Calculated properties

TM predicts that HfZr5Sn2Ge (Amm2) (remark: doubtful: the cell isn't fully relaxed) has a volume per atom of 22 Å^3/atom.

rev-vdW-DF2 predicts that monoclinic ZrH₂S₂ (C2/m, #12) has a volume per atom of 20 Å^3/atom.

MACE-MPA-0 (machine-learned potential) gives tetragonal PbCuTe₂ (P4/nmm, #129) a volume per atom of 30 Å^3/atom.

r2SCAN gives tetragonal TaPt₄ (I4/m, #87) a volume per atom of 16 Å^3/atom.